InGaZnO4 in the amorphous state, Ga atom (bonded to 4 O; 2.29 Å from the defect) at interstitial H (charge +1; as a hydroxyl; nearest metals Ga at 2.3 Å, Zn at 2.4 Å, Zn at 2.6 Å, In at 2.8 Å and In at 2.8 Å); r²SCAN (remark: such values missed their lab check; a learned potential made the glass; includes a lasting rearrangement of the glass); C_Q(⁷¹Ga): 14.7 MHz; ηQ: 0.54